Simulation summary

PET-MAD-S 1.6 (machine-learned potential) gives C54 Ge2Ti (+1% (001) biaxial strain) an elastic strain energy of 1.311 meV/atom and a ⟨σ∥⟩ (tension positive) of 1.335 GPa.

SOGGA predicts that 27R-CSi (R3m, rhombohedral) (-3% [1-100] uniaxial strain) has an elastic strain energy of 13.78 meV/atom and a uniaxial stress (tension positive) of -14.23 GPa.

PET-MAD-S 1.6 (machine-learned potential) predicts that AsIn5N2P2 (R3m, rhombohedral) (under biaxial strain of +2.4% in the (0001) plane, other dimensions fixed) has an elastic strain energy of 13.27 meV/atom and a ⟨σ∥⟩ (tension positive) of 3.850 GPa.

PET-OMAD-S (machine-learned potential) predicts that YScIn2N4 (P4/mmm) (+2.4% biaxial strain in the (001) plane) has an elastic strain energy of 13.56 meV/atom and a ⟨σ∥⟩ (tension positive) of 6.752 GPa.